Computed values

We ran DFT-r2SCAN on IrNiY2(010) surface [Amm2, no. 38] (11.6 Å thick layer) and found that its work function is 3.41 eV.
When PdScSi(001) surface [Pnma, no. 62] (11.2 Å thick layer) is calculated with DFT-HSE06, the work function is 3.35 eV.
We ran HSE03+SOC on a (100)-oriented film of NSc3Si (≈9-Å-thick layer with the outermost Sc substituted by Lu, indices in the ordered crystal's lattice basis) and found that its work function is 2.80 eV.
We ran DFT-PBEsol on the (101) surface of Mg5Pt3 [I4/mcm] (4.7 Å film) and found that its work function is 3.77 eV.
We ran SOGGA on the (001) surface of Rh4Co [C2/m] (11.2 Å film) and found that its work function is 4.94 eV.
We ran DFT-HSE06 on a nanosheet of GeScSe3 [Cmc2_1, no. 36] (1 layer thick) (remark: doubtful) and found that its work function is 5.73 eV.
When Fe2Pd6V(010) surface [Fmmm, no. 69] (11.2 Å thick layer) is calculated with MS0 (remark: doubtful), the work function is 4.52 eV.
We ran DFT (LDA) on Ga5La4Y(101) surface [P4/mmm, no. 123] (14.4 Å thick layer) and found that its work function is 3.45 eV.